According to LAK + Landauer transport, the Σ5 (310)[001] symmetric tilt grain boundary in rock-salt HfN (remark: the same calculation in r2SCAN missed its lab check on pure metals' clean boundaries; a lower structure may exist) has a specific resistance of 1.96 fΩ m², a mean electron reflection probability of 68.3 % and a Landauer conductance per area of 0.3483 ×10¹⁵ S/m².

At the r2SCAN-D4//ωB97X-D3(BJ) level, vapor-phase Sn(SiH<sub>3</sub>)<sub>4</sub> splitting into neutral Sn(SiH<sub>3</sub>)<sub>3</sub> and SiH<sub>3</sub> fragments (remark: not checked against measurements) shows a bond dissociation energy at 0 K of 2.54 eV.

According to ωB97M-V/SMD//B3LYP-D4, the NH<sub>3</sub>-assisted In-As hydrolysis step in aqueous etching of InAs (modeled by the In(OH)<sub>2</sub>(H<sub>2</sub>O)-AsH<sub>2</sub> cluster) (pathway with the entering group first bound to the metal, at 1 M etchant with 3 more explicit waters) (remark: this method missed its lab check; includes the metal's uptake of water; the metal may hold too few waters) has a Gibbs energy of the reactant complex relative to the separated reactants (25 °C) of -7.4 kJ/mol, a Gibbs energy of the first transition state relative to the separated reactants (In-N forms, 25 °C) of 9.1 kJ/mol, a Gibbs energy of the first intermediate relative to the separated reactants (with the bond whole and a new group other than water on the metal, 25 °C) of -21.1 kJ/mol, a Gibbs energy of the second transition state relative to the separated reactants (3 H transfers, 25 °C) of 89.8 kJ/mol, a Gibbs energy of the second intermediate relative to the separated reactants (with the bond whole and a new group other than water on the metal, 25 °C) of 25.6 kJ/mol and a Gibbs energy of the third transition state relative to the separated reactants (In-N breaks, 25 °C) of 61.4 kJ/mol.

At the HSE06 level, a Ni-on-Hf substitution in monoclinic hafnium oxide (charge -1, spin 1/2, about C1 symmetry, nucleus: O with 3 Hf at 2.09 to 2.20 Å and 1 Ni at 2.16 Å, 2.16 Å from the atom with the most spin) (remark: the ground state is unsure) shows a net p spin on the atom (in its PAW sphere) of 0.045 electrons.

According to optB88-vdW//r2SCAN+rVV10, the reaction Mo(PhEt)2 → C16H19Mo* + H* (by C-H scission, on the surface's metal atoms; Mo(PhEt)2 = bis(ethylbenzene)molybdenum) at a full inhibitor layer of butanethiol (bound by BuSH → C4H9S* + ½ H2; 5.6 per nm²) on pristine (100) surface of TiN (in-plane cell area 1.78 nm²) (remark: not checked against measurements; a structure isn't fully relaxed; from a constrained structure, not a true saddle; the inhibitors move aside, over an unknown barrier; the reference layer relaxed to a lower form) has a transition-state energy (relative to the separated reactants) of 3.78 eV and a shift of the transition-state energy by the inhibitor (inhibited less uninhibited surface, each at its best site) of 3.88 eV.

At the PBE0-D3(BJ)/SMD//B3LYP-D4 level, the aqueous NH<sub>2</sub>OH + Ti(OH)<sub>3</sub>(OTi(OH)<sub>3</sub>) reaction that gives Ti(OH)<sub>3</sub>(ONH<sub>2</sub>) + Ti(OH)<sub>4</sub> (non-ionized species at 1 mol·L⁻¹ in pure water, solvent not modeled explicitly) (remark: checked against only a few measurements) shows a Gibbs energy of reaction at 25 °C of -14.2 kJ/mol.

At the r2SCAN+rVV10 level, tetragonal (P42/nmc) ZrO2 with Ce on 6.25% of the cation sites (clamped to the polar phase's (001) plane at -3% biaxial strain, in its own lowest orientation, one quasi-random Zr30Ce2O64 cell) shows a mean Born effective charge of Ce of 5.43 e, a mean Born effective charge of Zr of 5.48 e and a mean Born effective charge of O of -2.74 e.

At the r²SCAN level, F migration by the interstitial mechanism in IrO2 in P42/mnm (at the highest saddle for diffusion along [001], F next to 4 Ir and 5 O) shows a vibrational energy ħω of F in the fixed host (lower of two modes across the path) of 40 meV and a vibrational energy ħω of F in the fixed host (higher of two modes across the path) of 58 meV.

According to r2SCAN ΔSCF on r2SCAN+rVV10 geometries, a C atom (bonded to 3 H and Al; one of 2 alike) of intact adsorbed AlMe2(OiPr) on α-cristobalite SiO<sub>2</sub>(101) surface with 2.4 OSi(CH3)3 and 2.4 OH groups per nm² (surface coverage 0.61 nm⁻²) (remark: its lab check passed, but had no case like this; one of several forms of this termination) has a core-level C 1s binding energy (from the vacuum level of the adsorbate-free surface, calibrated to one measured line) of 287.49 eV.

According to HSE06 ΔSCF on r2SCAN geometries, Hf on In's site next to a vacancy of In in bixbyite In2O3 in Ia-3 (charge -2, on the In site with 6 O at 2.18 Å and the In site with 6 O at 2.13 to 2.23 Å, atom: O with 3 In at 2.04 to 2.13 Å, 2.5 Å from the defect) (remark: such values missed their lab check) has a core-level O 1s binding-energy shift (relative to the perfect crystal) of -1.54 eV.

According to r2SCAN ΔSCF, an Al atom (bonded to 5 O at 1.76 to 2.00 Å; 2.2 Å from the defect's centre; 4.0 Å into the amorphous Al2O3 from the electrode's outer plane) at an O vacancy (3.9 Å into the amorphous Al2O3 from the electrode's outer plane) in a stack of amorphous Al<sub>2</sub>O<sub>3</sub> film with TiN(001) top and bottom electrodes and 5.2 × 10¹⁴ cm⁻² of extra oxygen (remark: atoms' shifts narrowly missed their lab check; one small model of the interface; the stack has a lower, rebuilt form; the frozen core made Al's shifts 12% off in test molecules) has a core-level Al 2p binding-energy shift (relative to the same atom without the defect) of 0.36 eV.

At the r²SCAN level, an O atom (bonded to 2 Ga and 1 Zn; 2.82 Å from the defect) at an O vacancy holding one H (charge -1; as H on metal; the missing O was bonded to 2 In and 1 Ga; nearest metals Ga at 1.7 Å, In at 2.6 Å, Ga at 3.2 Å, Zn at 3.3 Å and In at 3.5 Å) in low-density a-InGaZnO<sub>4</sub> model with ρ = 4.75 g·cm⁻³ (remark: not checked against measurements; a learned potential made the glass; it may ionize in a larger cell; metals trap two of the electrons, and in HSE06 such forms are almost never as stable as charge +1; without the cell's charged background, about 0.2 eV higher per unit of positive charge; with the core hole its sign may differ) shows an initial-state O 1s binding-energy shift (relative to its element's mean in the defect-free film) of 0.08 eV and an initial-state O 1s binding-energy shift (relative to the same atom without the defect) of -0.06 eV.